First-principles data

[hybrid DFT (HSE06)] bixbyite scandia, nitrogen substituting for oxygen (N_O), energetically preferred configuration in each charge state (remark: not checked against measurements): lowest principal value of the elastic dipole tensor for q = -1, EF = E_VBM (positive = expansive) = 3.0 eV, second-largest principal value of the elastic dipole tensor Pij at q = -1 with the Fermi level at the valence band edge (positive sign for expansion) = 3.3 eV, largest principal value of the elastic dipole tensor in charge state -1 with the Fermi level at the VBM (positive for lattice expansion) = 4.8 eV
[r²SCAN+rVV10] 5-atom Ni nanocluster on ML h-BN, energetically preferred 3D or upright adsorption geometry: minimum Ni-Ni interatomic distance in the cluster = 2.24 Å, d_min(N_surf) = 2.03 Å, Bader net charge on the supported cluster (positive = electron-deficient) = 0.28 e, net Hirshfeld spin moment of the cluster = 4.2 μB, adhesion energy from a single-point free-cluster reference at the supported geometry (positive if bound) = 2.10 eV